At the PBE level, rhombohedral Ca1 Mg2 Ni9 [R-3m] shows a lattice constant a of 4.851 Å and a lattice constant c of 23.50 Å. Experiment gives it a = 4.905, c = 23.787 Å (PuNi3 type).

According to PBEsol, a sheet of Sn2GeMgO4 (+1.6% uniaxial strain along a shortest lattice vector) has a hole mass (harmonic mean over directions) of 3.832 m_e, an energy relative to the unstrained cell of 0.781 meV/atom and a uniaxial stress, positive in tension of 0.467 N/m.

At the PBE level, tetragonal Bi1 Na1 S2 [P4/mmm] shows a volume of 23.3 Å³/atom.

At the PBEsol level, monoclinic Al6 Fe1 Mo1 [C2/m] (biaxial ε∥ = +2.4%, (100) plane) shows a longest distance from Mo to its first shell of neighbours of 2.842 Å and a strain normal to the (100) plane of -1.523 %.

At the PBEsol level, CdZn4S5 [R3m] (+1.2% biaxial strain in the (10-10) plane) shows a lattice constant c of 48.15 Å, a density of 4.320 g/cm³, a mean distance to the nearest neighbour of 2.349 Å, a shortest distance from Zn to its first shell of neighbours of 2.327 Å, a longest distance from Zn to its first shell of neighbours of 2.356 Å and a strain normal to the (10-10) plane of -1.073 %.

At the LDA (VWN) level, hexagonal close-packed Zn shows a density of states within about 0.2 eV of the Fermi level of 0.183 states/eV per atom and a mean Fermi velocity of 14.47 10⁵ m/s.

According to PBEsol, NiCu2Al3 [P4/mmm] has a density of 5.921 g/cm³, a mean distance to the nearest neighbour of 2.514 Å, a lattice constant a of 2.903 Å, a lattice constant c of 8.876 Å and a mean distance from the Ni site to its 8 nearest neighbours of 2.478 Å.

At the PBEsol level, Fe3Co [Pm-3m] (remark: doubtful) shows a calculated band gap of 0.00 eV.